[DFT (PBEsol)] triclinic ordered GaSe0.75S1.25 in P1, #1, (001) in-plane biaxial strain of +1.2%: volume = 22.7 Å³/atom
[vdW-DF3-opt1] tetragonal ordered ZrSe0.25S0.75 in I4mm, #107: volume = 18.2 Å³/atom
[WC] tetragonal MgCuIn in I4mm, #107: volume = 17.9 Å³/atom
[r2SCAN+rVV10+SOC] C3FN in P21/m: volume = 14.6 Å³/atom